1. tetragonal MoIr2Co [I4/mmm], (100) surface plane, 5.7 Å film: vdW-DF-cx workfunction 4.8 eV
2. In3GaTeSe3, sheet: PBEsol (remark: doubtful) ionization potential 5.8 eV
3. rhombohedral CdHg3ZnTe5 [R3m]: CAM-B3LYP computed widest gap in the density of states around EF 2.545 eV, computed HOMO-LUMO energy gap ΔEHL 2.545 eV
4. Cd3Hg2S3Se2 [C2]: r2SCAN+rVV10 volume 27 Å³/atom
5. trigonal VPt3S8 [P-3m1], Pt-site Ta (site 1 of 2), 1 in 9: r2SCAN mean density of states in a window of roughly ±0.4 eV centred on EF 0.382 states/eV per atom, spin polarisation near the Fermi level 57.74 %, total spin magnetic moment of the cell 3.962 Bohr magnetons, largest on-site spin moment 1.334 Bohr magnetons
6. orthorhombic SiSO [I2_12_12_1]: WC heat of formation -1.6 eV/atom
7. monoclinic Cu2HgSiSeTe3 [Cm], (010) surface plane, 4.3 Å film: HSE06 (remark: doubtful: the cells may differ in a second way, such as a distortion that only some of them made, so their differences needn't come from the stated change) conduction band minimum below the vacuum level 3.9 eV
8. monoclinic Ga5Al3N6P2 [Cm], P-site Sn (next to 3 Al and 1 Ga), 1 in 4: LDA (remark: doubtful: it includes the strain energy of another functional's geometry) substitutional energy 4.0 eV